First-principles data

Task: estimate the BLYP+SOC result for LiHfPdIn (F-43m).
Answer: volume 18.0 Å^3/atom

Task: estimate the GGA-PBEsol result for triclinic AgHg₂I₅ (No. 1).
Answer: ΘD (elastic) 75.80 K

Task: estimate the HSE result for cubic CdCoNiPb (No. 216).
Answer: total magnetic moment per atom 0.47 μB per atom

Q: What does PBEsol+D3 give for monoclinic HgGa₂S₂Se₂ (No. 5)?
A: The calculated band gap Eg is 1.35 eV.

Task: estimate the GGA-PBEsol result for BAl3Sb4 (P-4m2).
Answer: volume 26.3 Å^3/atom

Q: What does GGA-PBEsol give for orthorhombic V₅Ni (No. 65)?
A: The ΘD (elastic) is 431.7 K.

Q: What does r²SCAN give for tetragonal MnFeAl₂ (No. 123) (biaxially strained by +1% in the (100) plane)?
A: The density of states N(E) averaged over approximately EF ± 0.2 eV is 0.624 states/eV per atom, the ⟨vF⟩ is 4.053 10⁵ m/s, the DOS spin polarization near EF is -46.99 %, the maximum local spin moment is 3.492 Bohr magnetons, the E_strain is 6.101 meV atom⁻¹ and the avg. in-plane stress (+ = tension) is 5.827 GPa.

Task: estimate the SevenNet-0 (machine-learned potential) result for GaAlB2Sb4 (Cm) (remark: without LO-TO splitting).
Answer: ω_max(Γ) 511 cm⁻¹

Q: What does r2SCAN+SOC give for TaPt (Cmcm) (+3% biaxial strain in the (010) plane, other dimensions held)?
A: The density of states N(E) averaged over approximately EF ± 0.2 eV is 0.750 states/eV per atom, the ⟨vF⟩ is 3.107 10⁵ m/s, the E_strain is 46.80 meV atom⁻¹ and the avg. in-plane stress (+ = tension) is 14.08 GPa.

Task: estimate the rVV10 result for tetragonal Y₂O₂BrI (No. 99).
Answer: Hill shear modulus 25.16 GPa, polycrystalline Young's modulus (Hill) 62.22 GPa, elastic tensor component C11 135.1 GPa, elastic tensor component C12 33.04 GPa and elastic tensor component C13 17.65 GPa

Task: estimate the SCAN result for GeSi3 (R-3) (+1% uniaxial strain along [0001], other dimensions held).
Answer: density of states N(E) averaged over approximately EF ± 0.2 eV 0.058 states/eV per atom

Q: What does r²SCAN give for rhombohedral Ta₂V₃Cr (No. 166) (at the lattice parameters of Zr₂V₃Cr) (remark: without LO-TO splitting)?
A: The ω_max(Γ) is 327 cm⁻¹.